Computed values

| crystal | functional | remark | result |
|---|---|---|---|
| cubic aluminum phosphide (111)A covered by hexagonal titanium(0001) | r2SCAN+rVV10 | this method failed a lab check: work of separation | ideal work of separation 3.27 J m⁻² |
| yttrium monosilicide on top of silicon(100) | DFT-r2SCAN | - | interfacial energy 0.92 J m⁻² |
| MoSeS on ZrSe2 | r2SCAN+rVV10 | - | E_bind 15.64 meV/Å^2; interlayer distance 3.361 Å; interface dipole energy -0.018 eV |
| Sr(111) on KCl(001) (rock salt structure) | r2SCAN+rVV10 | this method failed a lab check: a work of adhesion's change between two substrates | ideal work of separation 0.20 J m⁻²; work of adhesion (limited to the metal's work of cohesion) 0.20 J m⁻²; Young contact angle θ_Y 123 degrees |
| amorphous SiO2/largely crystalline HfO2 with a layer of Ta oxide | DFT-r2SCAN | a learned potential made the glass | V_t shift -0.119 V; increase in stack thickness 3.309 Å; energy difference ΔE per cation relative to the parent oxide crystal 0.171 eV |
| platinum(001) on top of lithium tantalate (10−10) | r2SCAN+rVV10 | - | interfacial distance 1.46 Å |
| Ni(111) on VB(101) (CrB structure) | r2SCAN+rVV10 | this method failed its lab check | ideal work of separation 4.31 J m⁻²; work of adhesion (limited to the metal's work of cohesion) 4.31 J m⁻²; Young contact angle θ_Y 42 degrees |
| In2Se3-tet/In2Se3-oct heterobilayer | r2SCAN+rVV10 with HSE06 band edges | unreliable, as it has next to no gap; this method failed a lab check: barrier for holes | valence band lineup (bottom layer measured from the top layer) -1.236 eV |
| rhenium monosilicide on top of diamond(100) | r2SCAN with HSE06 band edges | this method failed its lab check | Φ_Bn 4.69 eV; Φ_Bp 0.60 eV |
| hexagonal cadmium selenide (0001)A covered by trigonal selenium(10-10) | r2SCAN+rVV10 | - | ideal work of separation 0.31 J m⁻²; d_min (film–substrate) 3.10 Å; interface dipole potential -0.39 eV |
| AlAs/Al0.5625Ga0.4375As on GaAs(110) | HSE06 with spin–orbit coupling | - | conduction band lineup (second layer measured from the first layer) 0.226 eV; valence band lineup (first layer measured from the second layer) -0.252 eV; calculated band gap E_g of the first layer 1.969 eV; calculated band gap E_g of the second layer 1.943 eV |
| KTa0.5Nb0.5O3/potassium tantalate heterostructure grown on KTaO3(001) | a dielectric-dependent hybrid with spin–orbit coupling | this method failed a lab check: barrier for electrons | conduction band lineup (second layer measured from the first layer) 0.370 eV |